First-principles data

monoclinic zirconia, C_O–Nb_Zr center, charge 0, spin 1/2, on the O site with 4 Zr at a mean 2.21 Å, about C1 symmetry, nucleus: Zr with 6 O at 2.04 to 2.29 Å and 1 C at 2.38 Å, 2.38 Å from the atom with the most spin; r²SCAN on HSE06 geometries (remark: hardly checked against measurements for such a metal; this charge is never the stable one; the isotropic part is numerically unsure by about 3 MHz; the isotropic part lacks core polarization; in a test radical the isotropic part was over 25% off the all-electron value); isotropic ⁹¹Zr hyperfine coupling a -48.3 MHz
HZO (space group Pc), Si_Hf–Sr_Hf center, polar orthorhombic phase, Hf and Zr in alternate (001) planes, charge -1, spin 1/2, about C1 symmetry, nucleus: Zr with 7 O at 2.05 to 2.27 Å, 2.27 Å from the atom with the most spin; r²SCAN on HSE06 geometries (remark: this charge is never the stable one; the isotropic part is numerically unsure by about 3 MHz; the isotropic part lacks core polarization; in a test radical the isotropic part was over 25% off the all-electron value); isotropic ⁹¹Zr hyperfine coupling a 9.16 MHz